Calculated properties

- RbSbS2 (P-1): r2SCAN meta-GGA harmonic average of the effective mass of holes over crystal directions 4.133 mₑ
- lead titanium oxide Pb2Ti3O8 (C2/m): DFT (PBEsol) harmonic average of the effective mass of holes over crystal directions 0.618 mₑ, isotropic shear modulus μ (Hill approximation) 40.55 GPa, Hill-averaged Young's modulus 106.5 GPa, isotropic Poisson ratio (VRH) 0.313, speed of sound (longitudinal, polycrystalline) 4.793 km/s
- zinc tungsten oxide Zn2WO4 (C2/c): r2SCAN meta-GGA harmonic average of the effective mass of holes over crystal directions 0.515 mₑ
- ordered In0.75Ga0.25VO4 (C2): DFT (PBEsol) harmonic average of the effective mass of holes over crystal directions 1.176 mₑ, mixing energy relative to InVO4 and GaVO4 in the P2/c structure 10.36 meV/atom
- CuBiSF2 (Cmcm): r2SCAN meta-GGA harmonic average of the effective mass of holes over crystal directions 0.795 mₑ
- Al2SiTe (I-42d): r2SCAN meta-GGA harmonic average of the effective mass of holes over crystal directions 0.271 mₑ, isotropic shear modulus μ (Hill approximation) 33.27 GPa, Hill-averaged Young's modulus 83.94 GPa, elastic constant C11 88.73 GPa, elastic constant C12 43.18 GPa, elastic constant C13 42.73 GPa
- ordered In0.4Al0.6As (Cm): mBEEF harmonic average of the effective mass of holes over crystal directions 0.215 mₑ
- ordered Ba0.25Sr0.25Ca0.5Zr0.5Ti0.5O3 (R3m): r2SCAN meta-GGA harmonic average of the effective mass of holes over crystal directions 1.409 mₑ
- GaBi3S3Se3 (Pm): r2SCAN+rVV10 harmonic average of the effective mass of holes over crystal directions 0.604 mₑ
- In2Al3P3S3 (Pmm2): DFT (PBEsol) harmonic average of the effective mass of holes over crystal directions 0.947 mₑ, isotropic shear modulus μ (Hill approximation) 23.44 GPa, Hill-averaged Young's modulus 60.29 GPa, max. Γ phonon freq. (computed cell) 447.3 1/cm, isotropic Poisson ratio (VRH) 0.286, speed of sound (longitudinal, polycrystalline) 4.876 km/s
- AgSc5SeS7 (R3m): DFT (PBEsol) harmonic average of the effective mass of holes over crystal directions 0.795 mₑ, mixing energy relative to Sc5AgS8 and Sc5AgSe8 in the F-43m structure 1.564 meV/atom
- ZrGeSeTe3 (Cmc21), sheet, 2 layers: rVV10 harmonic average of the effective mass of holes over crystal directions 0.998 mₑ
- copper cadmium iodide Cu2CdI4 (Fmm2): HLE16 harmonic average of the effective mass of holes over crystal directions 1.066 mₑ
- KAlS2 (C2/c): MVS (remark: doubtful) harmonic average of the effective mass of holes over crystal directions 2.398 mₑ
- HgHI (P1), sheet, 2 layers: PBEsol+D3(BJ) (remark: doubtful) harmonic average of the effective mass of holes over crystal directions 4.475 mₑ
- Ba3SiO (I4/mcm): r2SCAN meta-GGA (remark: doubtful: the gap is so narrow that the bands may be inverted) harmonic average of the effective mass of holes over crystal directions 0.228 mₑ
- GeSSe (P21/c): r2SCAN+D3(BJ) (remark: doubtful) harmonic average of the effective mass of holes over crystal directions 1.347 mₑ
- niobium vanadium oxide NbVO5 (P21/m): DFT (PBEsol) harmonic average of the effective mass of holes over crystal directions 2.115 mₑ, isotropic shear modulus μ (Hill approximation) 47.28 GPa, Hill-averaged Young's modulus 126.3 GPa, isotropic Poisson ratio (VRH) 0.335, speed of sound (longitudinal, polycrystalline) 6.825 km/s
- mercury selenide HgSe (Pnma): rev-vdW-DF2 (remark: doubtful: the gap is so narrow that the bands may be inverted) harmonic average of the effective mass of holes over crystal directions 0.118 mₑ; vs observed: HgSe (zinc blende, F-43m): hole mass = 0.78 m_e
- SnSeO5 (C2/c): r2SCAN meta-GGA (remark: doubtful) harmonic average of the effective mass of holes over crystal directions 3.072 mₑ
- LaYbSe2S (Cmc21): DFT (PBEsol) harmonic average of the effective mass of holes over crystal directions 0.502 mₑ, isotropic shear modulus μ (Hill approximation) 27.07 GPa, Hill-averaged Young's modulus 71.93 GPa, max. Γ phonon freq. (computed cell) 265.3 1/cm, mixing energy relative to LaYbS3 and LaYbSe3 in the Cmcm structure 23.83 meV/atom, isotropic Poisson ratio (VRH) 0.329
- Rb2NaLiCu2As2 (Pm): DFT (PBEsol) (remark: doubtful) harmonic average of the effective mass of holes over crystal directions 0.424 mₑ
- silver zinc aluminum selenide AgZn2AlSe4 (Fmm2): r2SCAN meta-GGA harmonic average of the effective mass of holes over crystal directions 0.401 mₑ
- Cs2SrMgBi2 (P-4m2): HSE06 hybrid DFT harmonic average of the effective mass of holes over crystal directions 0.750 mₑ